Simulation summary

With HSE12s, we obtain for phosphorus substituting for nitrogen in titanium rhodium nitride (Ti$_2$RhN) in R$\bar{3}$m, no. 166 (site fraction 1/7) a density of states within about 0.4 eV of the Fermi level of 0.483 states/eV per atom.
With r2SCAN, we obtain for intermetallic Ba$_2$GaSn$_6$(110) in Fm$\bar{3}$m, no. 225 (film 10.8 angstroms in thickness) (remark: doubtful: the cell's symmetry or starting geometry may have kept it from a lower structure) a surface energy of 0.40 J/m2.
With vdW-DF-cx, we obtain for CsKTe3 in Cmc21 a volume of 40.6 Å³/atom.
Calculations on Heusler TiCo$_2$Sn(110) (film 6.4 angstroms in thickness) with LDA yield a net moment of 0.00 μB/atom.
Calculations on ordered InSe$_{0.625}$S$_{0.375}$ in Cm, no. 8 with rev-vdW-DF2 yield an energy of mixing from InS and InSe in the R-3m structure of 3.000 meV/atom.
Calculations on ordered In$_{0.5}$Ga$_{0.5}$Sb(110) in Pmc2$_1$, no. 26 (film 11.6 angstroms in thickness) with HSE06 yield an electron affinity of 3.76 eV.
Calculations on MnVSb$_2$O$_8$(100) in Cmmm, no. 65 (film 9.7 angstroms in thickness) with PBEsol yield a density of states within about 0.2 eV of the Fermi level of 0.215 states/eV per atom, a spin polarisation near the Fermi level of 53.27 % and a largest spin moment on one atom of 2.882 μB.
With SCAN, we obtain for InAl$_3$B$_2$P$_6$ in P3m1, no. 156 a calculated gap between filled and empty levels of 0.000 eV.
Calculations on Mg$_2$SiO$_4$(010) in Fddd, no. 70 (film 7.0 angstroms in thickness) with PBEsol yield an ionization energy of 7.15 eV.
With r2SCAN, we obtain for neutral antisite aluminum on the platinum sublattice (next to 1 Al, 2 Ge, 4 Pt and 4 Sc) in scandium platinum aluminum germanide (Sc$_2$Pt$_4$AlGe) in Amm2, no. 38 (24-atom supercell, referenced to the pure elements) a defect formation energy of 1.12 eV.
With HSE06, we obtain for intermetallic PtAu$_2$ in P$\bar{3}$m1, no. 164 (remark: doubtful: it includes the strain energy of another functional's geometry) an energy of formation of 0.00 eV/atom.
With PBEsol, we obtain for neutral antisite magnesium on the nickel sublattice in intermetallic MgNi in P6$_3$/mmc, no. 194 (supercell of 36 atoms) a density of states within about 0.4 eV of the Fermi level of 0.700 states/eV per atom.
Calculations on intermetallic Y$_3$TiGa$_{12}$ in P4/mmm, no. 123 with r2SCAN yield a lattice constant a of 4.179 Å and a lattice constant c of 16.69 Å.
With PBEsol, we obtain for a (001)-oriented slab of lanthanum silicide (LaSi) (≈12 Å thick, La → Zr substitution at the outermost La sites) a work function of 3.87 eV.
Calculations on the (11-20) surface of LiRaFeF6 in P312 (8.0 Å film) with PBEsol yield a surface energy of 0.50 J/m2.
Calculations on ZnInAsTe(11$\bar{2}$0) in R3m, no. 160 (film 6.4 angstroms in thickness) with HSEsol+SOC yield a calculated smallest direct gap of 1.358 eV.